* wurtzite beryllium sulfide (P6<sub>3</sub>mc), -0.75% isotropic strain within the (11-20) plane: DFT-LDA calculated band-gap energy 3.3 eV [experiment: unstrained BeS (F-43m): band gap = 5.5 eV]
* orthorhombic FrCuS (Cmcm): DD-r2SCANH calculated band-gap energy 3.5 eV
* rhombohedral Lu<sub>2</sub>PbBr<sub>2</sub> (R-3m): HISS calculated band-gap energy 0.4 eV
* monoclinic LuScHf<sub>2</sub>Ge<sub>8</sub> (Cm): HSE12s calculated band-gap energy 0.0 eV